Calculated properties

Crystal, System, Theory, Remark, Shortest distance from the molecule's O to the surface's H [Å], Shortest distance from the molecule's H to the surface's O [Å], Net Bader charge of the adsorbed molecule [e]
β-Si3N4(0001) with 6.0 × 10¹⁴ cm⁻² OH and 6.0 × 10¹⁴ cm⁻² NH, "acetic acid adsorbed, A = 1.50 nm² per cell", r2SCAN+rVV10, the slab has a lower form, 1.70, 1.84, 0.01